- Zn3PdAg [C2/c, #15]: r2SCAN lowest zone-centre optic mode frequency (negative when imaginary) 44.77 cm^-1
- cubic BAs [F-43m], +1% biaxial strain in the (110) plane: PBEsol lowest zone-centre optic mode frequency (negative when imaginary) 673.6 cm^-1, average lattice thermal conductivity at room temperature 1177 W/(m·K), average lattice thermal conductivity of the isotopically pure crystal at room temperature 1354 W/(m·K) [lab value: unstrained BAs (zincblende, F-43m): thermal conductivity 11.4 W/(cm K)]
- NaSnAlF6 [P1, #1]: PET-MAD-S 1.6+D3(BJ) (machine-learned potential) (remark: doubtful: it relaxed to a cell whose proportions differ from the given one's by over 8%) lowest zone-centre optic mode frequency (negative when imaginary) 45.17 cm^-1
- TiTa2W3 [P2/m]: EAM (force field) lowest zone-centre optic mode frequency (negative when imaginary) 76.35 cm^-1